Computed values

According to PBEsol, the band of the symmetric C-H stretch of CH2 bonded to C and Mo (one mode per cell) at the reacting site after the step O-MoCl4* + BEt3 → O-MoEtCl3* + BEt2Cl (earlier: MoCl5 binds at O-H and loses Cl as HCl) on α-cristobalite SiO2(101) with 4.9 single silanols per nm² (1.6 nm² cell) (remark: such values missed their lab check in r2SCAN+rVV10; the product may have lower forms) has a harmonic vibrational wavenumber ν̃ of 3010 cm⁻¹.